Computed values

Crystal, Space group, Case, Theory, Remark, Result
TaWC2, P63/mmc, -, r²SCAN, -, volume per atom 11.0 A^3/atom
CaCu2HfO4, Pnnm, -, r²SCAN, -, ρ 6.01 g/cm^3; E_hull (compound itself excluded from the hull) 70 meV/atom; E_coh per atom 5.86 eV atom⁻¹
Cd2Zn2TeSe3, C2, -, HSE06, -, p-type Fermi surface complexity factor calculated with the HSE06 hybrid functional 1.1; mh* in the lightest direction (HSE06) 0.39 m_e; mh* in the heaviest direction (HSE06) 1.01 m_e; smallest HSE06 direct gap between the top two valence bands near the band edge 0.03 eV; assured Nv*K* for holes (HSE06) 1.1; assured valence-band density of states effective mass at the HSE06 level 0.62 m_e
Er2NiRhSb2(112), P-4m2, spin polarisation off, r2SCAN+rVV10, -, E_vac − EF 3.82 eV
Bi2OSe2, P4/nmm, -, r2SCAN+D4, -, bulk modulus B 63 GPa
Mg4Zn7O11(100), Cc, -, r²SCAN, -, specific surface energy 1.52 J m⁻²
CsK3(30-31), P63/mmc, -, r²SCAN, perhaps lowered by a distortion, specific surface energy 0.09 J m⁻²
AgAu2Sc3O6, C2/m, -, "the study of doping limits (r2SCAN, against HSE06's band edges)", -, p-type Fermi-level pinning energy above the valence-band maximum -0.86 eV; n-type doping limit below the conduction band minimum 1.79 eV